DFT results

At the HSE06-D3(BJ)//r2SCAN+rVV10 level, a neutral Bi atom on As's site in clean GaAs(111)A-2×2 (1.66 nm² cell) (remark: r2SCAN+rVV10 missed its lab check) shows a segregation energy from the sixth atomic layer to the second atomic layer (a fourfold site) (negative if favourable) of -0.31 eV, a segregation energy from the sixth atomic layer to the second atomic layer (a threefold site) (negative if favourable) of -0.62 eV and a segregation energy from the sixth atomic layer to the fourth atomic layer (negative if favourable) of -0.09 eV.